{"formula": "c-BN", "case": "boron-site titanium, charge 0, spin 1/2, about D2d symmetry, nucleus: N with 3 B at 1.52 to 1.53 Å and 1 Ti at 1.85 Å, 1.85 Å from the atom with the most spin, mean of 4 alike", "xc": "r²SCAN on HSE06 geometries", "remark": "in a test radical the isotropic part was over 25% off the all-electron value", "isotropic ¹⁴N hyperfine coupling a [MHz]": -2.76, "axial ¹⁴N hyperfine coupling b (A∥ = a + 2b) [MHz]": 0.52}
{"formula": "wurtzite AlN", "sg": "P63mc", "case": "Ge on Al's site next to interstitial N, charge -1, spin 1/2, about Cs symmetry, nucleus: N with 4 Al at 1.87 to 1.90 Å, 3.24 Å from the atom with the most spin", "xc": "DD-PBE0 on HSE06 geometries", "remark": "this charge is never the stable one", "isotropic ¹⁴N hyperfine coupling a [MHz]": 9.72, "axial ¹⁴N hyperfine coupling b (A∥ = a + 2b) [MHz]": 1.13, "quadrupole coupling eQVzz/h of ¹⁴N [MHz]": -0.17, "net spin on the atom (in its Voronoi cell) [electrons]": 0.028}
{"formula": "GaN", "case": "scandium–vacancy complex (Sc(Ga)–Vac(Ga)), charge -2, spin 1/2, about C1 symmetry, nucleus: N with 4 Ga at 1.95 to 1.96 Å, 2.97 Å from the atom with the most spin, the higher in isotropic coupling's size of 2 such", "xc": "r²SCAN on HSE06 geometries", "remark": "in a test radical the isotropic part was over 25% off the all-electron value", "isotropic ¹⁴N hyperfine coupling a [MHz]": 5.29, "axial ¹⁴N hyperfine coupling b (A∥ = a + 2b) [MHz]": 2.19}